Q: What does PBEsol + a wind-force scattering model give for the migration of a substitutional Rh impurity atom into a neighboring V_Al in Al (aluminium) (Fm3̄m) (2.83 Å jump with fractional vector 0, 0.5, 0.5) (remark: the same calculation in r2SCAN missed its lab check)?
A: The electron-wind coefficient K = Z*_wind ρ for current along the jump (negative for a push along the electron flow) is -523 μΩ·cm.

Q: What does r2SCAN + a wind-force scattering model give for the migration of a substitutional Si impurity atom into a neighboring V_Ru in Ru (ruthenium metal) (P6₃/mmc) (2.7 Å jump with fractional vector 1, 1, 0) (remark: this method missed its lab check; its sign is often wrong in transition metals)?
A: The electron-wind coefficient K = Z*_wind ρ for current along the jump (negative for a push along the electron flow) is 98 μΩ·cm.